Calculated properties

We ran rSCAN on CsRbAgAs [P21/m, No. 11] (remark: doubtful) and found that its electron effective mass is 0.32 electron masses.
We ran rVV10 on C6H8I2N2Ni [P2/c] and found that its electron effective mass is 1.76 electron masses.
When Li2CdSiS3Te [Cm, No. 8] is calculated with DFT-PBEsol, the electron effective mass is 0.24 electron masses.
We ran AK13 on orthorhombic-I HfO2 [Pbca] (+3% shear strain between [001] and [010]) and found that its electron effective mass is 1.51 electron masses.
We ran DFT-HSE06 on SnZrO3 [Amm2, No. 38] (-0.5% biaxial strain in the (010) plane) and found that its electron effective mass is 0.36 electron masses.
When Pb5ZnSeTe5 [P3m1, No. 156] is calculated with DFT-PBEsol (remark: doubtful: the gap is so narrow that the bands may be inverted), the electron effective mass is 0.13 electron masses.
We ran LDA+U on Ca2ZnO3 [P-3m1, No. 164] and found that its electron effective mass is 0.38 electron masses.
When CuTeBiSe [R3m] is calculated with DFT-PBEsol (remark: doubtful: the gap is so narrow that the bands may be inverted), the electron effective mass is 0.36 electron masses.
We ran mBJ on NaCaIrH6 [P4/nmm, No. 129] (+1.6% biaxial strain in the (001) plane) and found that its electron effective mass is 0.71 electron masses.
When K3AsP2 [C2/c, No. 15] is calculated with SCAN, the electron effective mass is 1.98 electron masses.
We ran DFT-PBEsol on MgCdZnHgS4 [Pmm2, No. 25] and found that its electron effective mass is 0.14 electron masses.
When Hg2Zn5S7 [R3m, No. 160] is calculated with r2SCAN+rVV10, the electron effective mass is 0.17 electron masses.
We ran DFT-r2SCAN on Cd3Be2Se4Te [R3m, No. 160] and found that its electron effective mass is 0.14 electron masses.
We ran DFT-PBEsol on LaSnO2Br [Fmm2, No. 42] and found that its electron effective mass is 0.73 electron masses.
When C14H12N2O4 [P-1] (-0.8% biaxial strain in the (001) plane) is calculated with rVV10 (remark: doubtful), the electron effective mass is 3.56 electron masses.
When Ca3PClBr2 [P4/mmm, No. 123] (on the lattice of Ca3AsClBr2) is calculated with DFT-PBEsol, the electron effective mass is 0.41 electron masses.
When MgHg2ZnTe4 [P-4m2, No. 115] (+1% uniaxial strain along [001]) is calculated with DFT-HSE06, the electron effective mass is 0.08 electron masses.
When C24H22N2O4 [P-1, No. 2] is calculated with non-SCC DFTB+LJ (tight binding), the electron effective mass is 4.86 electron masses.
When Mg2Cd3Se3Te2 [R3m, No. 160] is calculated with r2SCAN+D3(BJ), the electron effective mass is 0.13 electron masses.
When C8H8BrNO2 [P21] (+4.5% shear strain between [100] and [010]) is calculated with DFT-r2SCAN (remark: doubtful), the electron effective mass is 5.48 electron masses.
When C4Cl3CoO4Pb [R3, No. 146] is calculated with rVV10, the electron effective mass is 1.97 electron masses.
When Na2SiSe3 [Cmc21, No. 36] (-0.5% biaxial strain in the (001) plane) is calculated with DFT-HSE06, the electron effective mass is 0.30 electron masses.
When C2F3N [Cmc21, No. 36] (at 3 GPa) is calculated with HSE06+D3, the electron effective mass is 1.88 electron masses.
When Mg6TiS8 [Fm-3m, No. 225] is calculated with r2SCAN+rVV10, the electron effective mass is 1.25 electron masses.
We ran vdW-DF3-opt1 on H8P2ClF [F-43m] and found that its electron effective mass is 0.76 electron masses.
We ran DFT-r2SCAN on Ca2LaRuO6 [C2/m, No. 12] and found that its electron effective mass is 1.06 electron masses.
We ran r2SCAN+rVV10 on C12H12Cl4N2Pd [P-1] and found that its electron effective mass is 1.01 electron masses.
When vacancy-ordered double perovskite Cs2PtCl6 [Fm-3m, No. 225] (+1.6% uniaxial strain along [110]) is calculated with DFT-HSE06 (remark: doubtful), the electron effective mass is 0.80 electron masses.
We ran OFR2 on Be2Cd3SSe4 [I-4m2, No. 119] (+3% biaxial strain in the (001) plane) and found that its electron effective mass is 0.14 electron masses.
We ran HSE06+D3 on C4H7N3Te2 [P21/c, No. 14] (remark: doubtful: the cells may differ in a second way, such as a distortion that only some of them made, so their differences needn't come from the stated change) and found that its electron effective mass is 0.35 electron masses.
When SrSnZr2O6 [R3] (at 16 GPa) is calculated with DFT-HSE06, the electron effective mass is 0.65 electron masses.
We ran DFT-HSE06 on KNaSr2Cl6 [R3, No. 146] and found that its electron effective mass is 0.44 electron masses.